Calculated properties

crystal	symmetry	case	functional	remark	result
TaTiSi₂	P6̄m2	Nb replacing Ta, 1 in 9	r²SCAN	-	unit-cell parameter c 8.268 Å; average nearest-neighbor distance at the 12-coordinate dopant site 2.814 Å; atomic volume change ΔΩ/Ω0 0.093 %
InGaSeTe	Cm	-	rev-vdW-DF2	-	a-axis lattice constant 11.50 Å; b-axis lattice constant 4.128 Å; unit-cell parameter c 4.941 Å; mass per unit volume 5.857 g/cc; mean NN distance 2.630 Å; conventional unit-cell parameter β 109.1 °
BiSb₃Se₂Te₄	R3m	Mg replacing Sb (site 2 of 3), 11.1% Mg	PBE+D3(BJ)	-	a-axis lattice constant 4.189 Å; unit-cell parameter c 58.68 Å; average nearest-neighbor distance at the 6-coordinate dopant site 2.904 Å; atomic volume change ΔΩ/Ω0 -1.375 %
Sc₂GaInO₆	R3	-	PBEsol	-	mean atomic volume 11.4 Å³/atom
(1 1 1) In₃Lu surface	Pm3̄m	7.8 Å film	PBEsol	doubtful	density of states within about 0.2 eV of the Fermi energy 0.569 states/eV per atom
Be2YTaSi2	P-3m1	neutral Be interstitial, 24-atom cell, from the pure elements	PET-MAD-S 1.6 (machine-learned potential)	-	ΔEf 1.67 eV
(1 0 0) Ni₂FeMn surface	I4̄m2	7.1 Å film	PBE	doubtful	spin polarization ratio near the Fermi energy -49.97 %
Ga2SbAs	Pmm2	neutral Ga vacancy (next to 1 As and 3 Sb), 24-atom cell, from the pure elements	PBE	doubtful	ΔEf 2.12 eV